1. GaN (P63mc) with Sn on 1.39% of the N sites (6.1×10²⁰ cm⁻³), periodic array of neutral dopants, at the undoped r2SCAN lattice, no spin-orbit coupling: LAK on r2SCAN geometries (remark: not checked against measurements) calculated centroid of the second-lowest minority-spin impurity band in the band gap, measured from the valence band maximum 1.80 eV, calculated lower edge of the second-lowest minority-spin impurity band in the band gap relative to the VBM 1.73 eV, calculated upper band edge of the second-lowest minority-spin defect band in the gap, relative to the valence band top 1.86 eV, occupation of the second-lowest minority-spin in-gap impurity band 50 %, fraction on Sn of the second-lowest minority-spin impurity band in the band gap 36 %, weight of the second-lowest minority-spin in-gap impurity band on the atoms neighboring Sn 24 %
2. 4H-SiC (space group P6₃mc) with 1.56% of the C atoms replaced by Mg (7.6×10²⁰ cm⁻³), supercell with periodic neutral dopants, hexagonal site, 4 nearest-neighbour Si, lattice vectors of the undoped host (r2SCAN), site symmetry m, scalar-relativistic (no SOC): HSE06 on r2SCAN geometries (remark: not checked against measurements; another form is close in energy, and other methods may prefer it) calculated centroid of the second-lowest minority-spin impurity band in the band gap, measured from the valence band maximum 2.78 eV, calculated lower edge of the second-lowest minority-spin impurity band in the band gap relative to the VBM 2.71 eV, calculated upper band edge of the second-lowest minority-spin defect band in the gap, relative to the valence band top 2.81 eV, occupation of the second-lowest minority-spin in-gap impurity band 0.0 %, fraction on Mg of the second-lowest minority-spin impurity band in the band gap 7 %, weight of the second-lowest minority-spin in-gap impurity band on the atoms neighboring Mg 41 %
3. Si (Fd-3m) substitutionally doped with 1.5×10²¹ cm⁻³ Mg (3.12 at.%), neutral dopants arranged periodically, fixed undoped r2SCAN cell, without spin-orbit interaction: HSE06 on r2SCAN geometries (remark: not checked against measurements; its carriers are neither clearly free nor bound; the valence band edge is ill-defined) calculated centroid of the second-lowest minority-spin impurity band in the band gap, measured from the valence band maximum 0.47 eV, calculated lower edge of the second-lowest minority-spin impurity band in the band gap relative to the VBM 0.27 eV, calculated upper band edge of the second-lowest minority-spin defect band in the gap, relative to the valence band top 0.90 eV, occupation of the second-lowest minority-spin in-gap impurity band 13 %, fraction on Mg of the second-lowest minority-spin impurity band in the band gap 7 %, weight of the second-lowest minority-spin in-gap impurity band on the atoms neighboring Mg 42 %